First-principles data

crystal, space group, case, method, ω_max(Γ) of the simulation cell [cm⁻¹]
Ga2SeS, -, sheet, MACE-MPA-0 (machine-learned potential), 302.8
AsF5, No. 87, -, PBE+D3(BJ), 745.8
SrPbTi2O6, No. 121, -, DFT (PBEsol), 803.5
K3AgSe2O8, No. 164, -, PET-OMat-S (machine-learned potential), 866.0